{"compound": "amorphous In-Zn-O with In:Zn = 1:1", "system": "36 In atoms, non-defective cell, melt-quench realization 7", "method": "r2SCAN", "remark": "such values missed their lab check, which had only other elements; a learned potential made the glass", "mean absolute ¹¹⁵In quadrupolar coupling constant C_Q over all sites [MHz]": 200, "¹¹⁵In QCC C_Q (mean magnitude over the 21 atoms with an oxygen coordination number of 5) [MHz]": 203, "¹¹⁵In QCC C_Q (mean magnitude over the 13 atoms with an oxygen coordination number of 6) [MHz]": 196}
{"compound": "clean W(110)", "system": "surface W atom (bonded to 10 W, and to 2 C and Ru of the adsorbate; 0.1 Å below the adsorbate-free surface's top heavy atom; one of 2 alike) beside intact adsorbed tricarbonyl(1,3-cyclohexadiene)ruthenium, 0.88 nm⁻² coverage", "method": "r²SCAN+rVV10", "remark": "partly dissociated, with a bond stretched by over 18%", "shortest W–W bond length [angstrom]": 2.64, "max. W-W bond distance [angstrom]": 3.25, "d_min(W_surf–C_ads) [angstrom]": 2.34, "longest W–C(ads) bond length [angstrom]": 2.35, "bond length between surface W and adsorbate Ru [angstrom]": 2.55}
{"compound": "amorphous Ga-Zn-O with Ga:Zn = 2:1", "system": "O atom (bonded to 3 Ga; 3.13 Å from the defect) at interstitial H (charge +1; as a hydroxyl; nearest metals Ga at 2.3 Å, Zn at 2.6 Å, Zn at 2.6 Å, Ga at 3.0 Å and Zn at 3.3 Å)", "method": "LAK on r²SCAN geometries", "remark": "such values missed their lab check; a learned potential made the glass", "¹⁷O C_Q [MHz]": 5.56}
{"compound": "amorphous In-Zn-O with In:Zn = 1:5", "system": "O atom (bonded to 1 In and 3 Zn; 2.95 Å from the defect) at interstitial H (charge -1; as a hydroxyl; nearest metals Zn at 2.5 Å, Zn at 2.5 Å, Zn at 2.5 Å, Zn at 2.6 Å and Zn at 3.1 Å)", "method": "r2SCAN", "remark": "not checked against measurements; a learned potential made the glass; it may ionize in a larger cell; metals trap two of the electrons, and in HSE06 such forms are almost never as stable as charge +1; without the cell's charged background, about 0.2 eV higher per unit of positive charge; with the core hole its sign may differ", "initial-state ΔBE(O 1s) vs. the O mean in the defect-free film [eV]": -0.18, "initial-state O 1s core-level shift (CLS) from the same atom's binding energy in the pristine structure [eV]": -0.07}
{"compound": "OH-terminated SiO2(101) (α-cristobalite, single silanols, 4.9 OH nm⁻²)", "system": "etch step (*CH2)(*O)2SiF + H(g) → (*CH2)(*O)SiHF + *O• (H• breaking the Si-O back bond, from the Si side; CH2 in place of one of the site's O neighbours), 1.63 nm² supercell", "method": "r²SCAN+rVV10", "new Si-H bond length in the product [angstrom]": 1.47}
{"compound": "atomic hydrogen bound to Rh(211) in the presence of 2.2 preadsorbed acac ligands per nm²", "system": "1.78 nm² cell, acac: acetylacetonate", "method": "rev-vdW-DF2", "q_Bader(ads) [e]": -0.14, "ΔWF on adsorption [eV]": 0.00, "wavenumber of the stiffest harmonic adsorbate mode [1/cm]": 1154}
{"compound": "Si", "space_group": "P63/mmc", "system": "(10-10) surface, hexagonal-diamond structure, 19.9 Å slab, relaxed in the 1×1 cell, cut between atomic planes 2.21 Å apart, for the outermost Si atom", "method": "r2SCAN", "outward displacement from the ideal bulk position [angstrom]": 0.07, "in-plane displacement from the bulk position [angstrom]": 0.05, "Bader charge [e]": 0.26, "shortest Si-Si interatomic distance [angstrom]": 2.222}
{"compound": "uncharged 180° domain wall in an SnS-type monolayer of SiS", "system": "initialized with the wall between two rows, supercell of 6 cells with two walls", "method": "LDA", "remark": "not checked against measurements; the wall may be at a saddle, and functionals differ widely", "σ_DW (negative if stripe domains are more stable) [meV/Å]": 215.65, "ratio of the peak polar displacement between domain walls to that of the monodomain layer": 1.01}
{"compound": "C-type Y2O3", "system": "Ru interstitial migration, path: the lowest for long-range travel, charge +1", "method": "r2SCAN", "remark": "a change of spin could lower the barrier; the supercell may bias an open shell's anisotropy; a doubtful electronic state; not checked against measurements", "migration energy E_m at ΔV/V_0 = -1.5% (hydrostatic) [eV]": 2.381, "migration energy E_m at ΔV/V_0 = +1.5% (hydrostatic) [eV]": 2.254, "lowest migration barrier over all orientations with uniaxial stress along [110] giving -1% strain [eV]": 2.302, "lowest migration barrier over all orientations with uniaxial stress along [110] giving +1% strain [eV]": 2.294}
{"compound": "reaction Sc(acac)3* → Sc(acac)2* + acac* on Al/Sc-terminated Al3Sc(111) precovered with 15.3 Al per nm²", "system": "2.03 nm² cell, acac: acetylacetonate", "method": "rev-vdW-DF2", "remark": "this method missed its lab check on clean surfaces' barriers; the surface itself rearranges; an adsorbed state may be short-lived; the barrier may be far too high, as the path may not begin at the reactant's lowest pose; DFT didn't follow the whole path", "energy barrier for the surface reaction from the adsorbed initial state [eV]": 0.64}
{"compound": "the reaction WO2Cl* → WO2* + Cl* on Si-terminated tetragonal WSi2(112) precovered with 12.9 O per nm²", "system": "1.24 nm² cell", "method": "rev-vdW-DF2", "remark": "this method missed its lab check on clean surfaces' barriers; the surface itself rearranges; the layer rearranges into a higher form than its reference, and a lower one may exist; the saddle has no imaginary mode on a rigid slab; may include a further rebuilding of the surface", "energy barrier for the surface reaction from the adsorbed initial state [eV]": 0.35, "E_a of the reverse step, with the products adsorbed apart as the reference [eV]": 0.23}
{"compound": "bare AlN(10-10) surface", "system": "ordered monolayer of the phosphonic acid C10H6F17O3P (R-PO(OH)2 → RPO3H* + H*, R = 1H,1H,2H,2H-perfluorodecyl, H* on a surface anion), Γ = 2.16 molecules nm⁻², 1/cell", "method": "rev-vdW-DF2", "remark": "not checked against measurements; protons moved, so the layer isn't quite the equation's product", "per-molecule reaction energy ΔE_r (from the uncoated surface and gaseous reactant, ΔE_r < 0 favorable) [eV]": -7.17, "monolayer formation energy per unit area from the uncoated surface and the gas (negative if favourable) [eV/nm²]": -15.5}
{"compound": "free-standing graphene sheet with one N atom on it and a V_6 pore (one missing hexagon) whose 6 edge atoms are replaced by O", "method": "r²SCAN+rVV10", "remark": "barely checked against measurements; bonds of the sheet break open; new bonds form within the sheet", "E(adsorbed) − E(sheet) − ½E(N2), deepest site [eV]": 1.78, "energy of the deepest site relative to adsorption on the pristine sheet [eV]": -2.54}
{"compound": "beta-Ga2O3", "space_group": "C2/m, #12", "system": "Fe atom occupying a Ga lattice site paired with a S atom occupying an O lattice site, charge +2, spin 5/2, on the O site with 3 Ga at a mean 1.91 Å and the Ga site with 6 O at a mean 2.00 Å, about C1 symmetry, nucleus: O with 3 Ga at 1.88 to 2.11 Å and 1 Fe at 1.95 Å, 1.95 Å from the atom with the most spin", "method": "DD-PBE0 on HSE06 geometries", "a_iso(¹⁷O) [MHz]": -11.7, "¹⁷O anisotropic HFCC A_aniso (A∥ = A_iso + 2A_aniso) [MHz]": -3.58, "¹⁷O NQCC [MHz]": -2.42, "net spin within the atom's Voronoi cell [electrons]": 0.139}
{"compound": "one Sr atom on free-standing pristine monolayer GaSe", "method": "HSE06+rVV10 on r²SCAN+rVV10 geometries", "remark": "not checked against measurements", "permeation barrier across the sheet, referenced to the landing site [eV]": 2.07}
{"compound": "amorphous Ga-Zn-O with Ga:Zn = 1:1", "system": "Ga atom (neighbours O at 1.82, 1.83 and 1.93 Å; H at 1.63 Å; nearest metal Ga at 3.05 Å; 1.63 Å from the defect) at an O vacancy holding one H (charge +1; as H on metal; the missing O was bonded to 1 Ga and 2 Zn; nearest metals Ga at 1.7 Å, Zn at 2.0 Å, Zn at 2.2 Å, Zn at 2.9 Å and Zn at 3.8 Å)", "method": "HSE06 ΔSCF on r²SCAN geometries", "remark": "not checked against measurements; a learned potential made the glass; without the cell's charged background, about 0.2 eV higher per unit of positive charge", "Ga 2p core-level shift (CLS) from the mean Ga binding energy in the pristine film [eV]": 0.55}
{"compound": "amorphous mixed oxide of indium, gallium and zinc in the atomic proportions 10:1:1", "system": "O atom (bonded to 4 In; 3.60 Å from the defect) at an O vacancy (charge 0; the missing O was bonded to 4 In; nearest metals In at 1.5 Å, In at 1.9 Å, In at 2.4 Å, In at 2.6 Å and In at 3.7 Å)", "method": "r2SCAN", "remark": "such values missed their lab check; a learned potential made the glass; includes a lasting rearrangement of the glass", "¹⁷O C_Q [MHz]": 2.13, "η (EFG)": 0.62}
{"compound": "reaction CNH2* → NH2* + C* on Al/Cu-terminated η2-CuAl(001) (axes b < c < a)", "method": "harmonic transition-state theory on optB88-vdW//rev-vdW-DF2", "remark": "the same calculation in rev-vdW-DF2 missed its lab check on barriers", "base-10 logarithm of the forward reaction rate constant in s⁻¹ at 200 °C": 6.7, "base-10 logarithm of the forward reaction rate constant in s⁻¹ at 300 °C": 8.0, "base-10 logarithm of the forward reaction rate constant in s⁻¹ at 400 °C": 8.9, "log10 of the site-normalized backward rate constant in s⁻¹ at unit coverages, 300 °C": -1.3}
{"compound": "4H-SiC(0001) with an overlayer of Al2O3", "system": "O atom (bonded to 2 Al at 1.74 to 1.79 Å with an angle of 116°; 3.2 Å from the defect's centre; 3.1 Å into the amorphous Al2O3 from the interface at the Si face (0001) of 4H-SiC) at an O vacancy (charge 0; 2.9 Å into the amorphous Al2O3 from the interface at the Si face (0001) of 4H-SiC) in a stack", "method": "r²SCAN ΔSCF on HSE06 geometries", "remark": "atoms' shifts narrowly missed their lab check; one small model of the interface", "O 1s BE shift (reference: mean peak position inside the amorphous Al2O3, defect absent) [eV]": -1.42}
{"compound": "gaseous TaCl2(OH)", "system": "name: dichloro(hydroxo)tantalum", "method": "r²SCAN-D4//ωB97X-D3(BJ)", "remark": "not checked against measurements; a ground state's spin is unsure", "EA (adiabatic, to the rearranged anion) [eV]": 0.87}
{"compound": "Al1 Co1", "space_group": "Pm-3m, #221", "system": "uniaxial tension along [100] superimposed on a constant hydrostatic pressure of 4 GPa, other stress components relaxed, stress and strain relative to the hydrostatic state", "method": "PBEsol", "tensile Cauchy stress σ at a strain of 1% [GPa]": 2.17, "tensile Cauchy stress σ at a strain of 2.5% [GPa]": 4.85, "tensile Cauchy stress σ at a strain of 5% [GPa]": 8.30, "tensile Cauchy stress σ at a strain of 7.5% [GPa]": 11.3, "tensile Cauchy stress σ at a strain of 10% [GPa]": 14.0, "tensile Cauchy stress σ at a strain of 12.5% [GPa]": 15.5}
{"compound": "theta-TaN", "system": "Ta-vacancy-assisted migration of Ta-site W, path: the lowest for long-range travel along one line", "method": "RPBE", "remark": "not checked against measurements", "activation energy for migration [eV]": 3.63}
{"compound": "Pt2Al3", "space_group": "P-3m1", "system": "free-standing 0.42 nm thick (01-12) film, 6 atomic layers, 300 K, current along [2-1-10]", "method": "PBEsol on rescaled r²SCAN geometries", "remark": "not checked against measurements", "width-normalized ballistic conductance [G₀/nm]": 4.43, "Sharvin conductance per unit area [×10¹⁵ S/m²]": 0.812, "ballistic conductance per area normalized to the bulk value": 1.67, "σ/σ_bulk in the constant relaxation time approximation with τ = τ_bulk": 1.22}
{"compound": "bare InP(110) surface", "system": "etch step *InF + HF(g) → *InF-F + H (on 1 P), where F is shared with In (HF splitting its H-F bond; once the site has reacted with 1 HF), surface unit cell of 1.47 nm²", "method": "transition-state theory on HSE06-D3(BJ)//r²SCAN+rVV10", "remark": "not checked against measurements; a barrierless path may exist; a higher saddle may lie on the way; a lower path may exist", "log10 of the rate constant (s⁻¹) from the adsorbed state at 25 °C": 1.5, "log10 of the rate constant (s⁻¹) from the adsorbed state at 250 °C": 6.7, "log10 of the rate constant (s⁻¹) from the adsorbed state at 600 °C": 9.5}
{"compound": "the gas-phase protolysis SiCl3NH2 + NH3 → SiCl2(NH2)2 + HCl", "method": "transition-state theory with Eckart tunneling on ωB97M-V//ωB97X-D3(BJ)", "remark": "this method missed its lab check on rates", "log10 per-collision reaction probability (HPL, 100 °C)": -10.1, "log10 per-collision reaction probability (HPL, 200 °C)": -9.0, "log10 per-collision reaction probability (HPL, 300 °C)": -8.3, "log10 per-collision reaction probability (HPL, 400 °C)": -7.8}
{"compound": "bare (-111)-oriented monoclinic HfO2 surface", "system": "one impact of a neutral 25 eV Kr atom, θ_i = 0°, aimed at a spot 0.1 Å from the highest-lying Hf atom, trajectory line 1.69 Å from O lying at the top and 0.10 Å from Hf lying 0.9 Å below the top, T = 0 K, depth counted down from the host's highest atom, negative above it", "method": "r²SCAN molecular dynamics", "remark": "the total energy wasn't well conserved; one trajectory, not a mean", "ΔPE at 1.3 fs [eV]": -0.03, "ΔPE at 9.8 fs [eV]": -0.05, "ΔPE at 18.4 fs [eV]": 0.04, "ΔPE at 27 fs [eV]": 0.93, "ΔPE at 35.7 fs [eV]": 6.83, "ΔPE at 43.3 fs [eV]": 18.14}
{"compound": "amorphous In-Ga-O with In:Ga = 1:2", "system": "O atom (bonded to 3 Ga; 2.74 Å from the defect) at an O vacancy holding one H (charge +1; as H on metal; the missing O was bonded to 1 In and 3 Ga; nearest metals Ga at 1.9 Å, Ga at 1.9 Å, Ga at 2.4 Å, In at 2.7 Å and Ga at 3.2 Å)", "method": "LAK on r²SCAN geometries", "remark": "such values missed their lab check; a learned potential made the glass", "¹⁷O C_Q [MHz]": 5.53}
{"compound": "interstitial oxygen in amorphous indium gallium zinc oxide (In:Ga:Zn = 2:1:3)", "system": "at a site where it rests at charge 0 as a peroxide ion, with O bonded to Zn at 1.95 Å, Zn at 2.13 Å, In at 2.24 Å, and O bonded to Zn at 2.02 Å, Ga at 2.16 Å, Zn at 2.47 Å", "method": "HSE06", "remark": "a learned potential made the glass; not checked against measurements, and a related check on crystals missed; the RPA puts such levels lower in energy; one site in one model", "E_c − ε(0/−2) [eV]": 0.82}
{"compound": "intermediate of the gas-phase ligand exchange Pt(MeCp)(CH3)3 + Al(C2H5)3 → Pt(C2H5)(MeCp)(CH3)2 + Al(C2H5)2(CH3)", "system": "singlet state, old and new bonds both present", "method": "r²SCAN-D4//ωB97X-D3(BJ)", "remark": "not checked against measurements", "enthalpy at 298 K with respect to the infinitely separated reactants [kJ/mol]": 22.1}
{"compound": "ordered In0.5Al0.5P", "space_group": "P-4m2, #115", "system": "Rh atom occupying an In lattice site", "method": "DD-RSH-CAM", "zero-phonon line energy E_ZPL for capture of an electron by the defect with charge +1 [eV]": 1.74, "lattice relaxation energy for electron capture by the +1 charge state [eV]": 0.19, "avg. phonon energy (e⁻ capture at q = +1) [meV]": 33, "lower bound on the Huang–Rhys factor S for electron capture in charge state +1": 5.8, "classical ΔE_b for nonradiative electron capture at charge +1 [eV]": 3.16, "emission maximum assuming radiative electron capture by a center of charge +1 [eV]": 1.55}
{"compound": "4H-SiC", "space_group": "P63mc, #186", "system": "Cl interstitial, 4H structure, net charge +1", "method": "PBEsol", "shortest Cl–C interatomic distance [angstrom]": 1.68, "Cl–C stretching force constant for the nearest C atom [eV/Å²]": 21.9, "shortest Cl–Si interatomic distance [angstrom]": 2.03, "Cl–Si stretching force constant for the nearest Si atom [eV/Å²]": 15.5, "distance between Cl and its 2nd closest neighboring C atom [angstrom]": 2.22, "bond-stretching force constant between chlorine and its 2nd closest carbon atom [eV/Å²]": 6.8}
{"compound": "gas-phase complex formed between WOF4 and HF prior to the addition step that gives W(OH)F5", "system": "spin multiplicity 1", "method": "PBE0-D3(BJ)//ωB97X-D3(BJ)", "remark": "not checked against measurements", "enthalpy at 298 K with respect to the infinitely separated reactants [kJ/mol]": -32.9}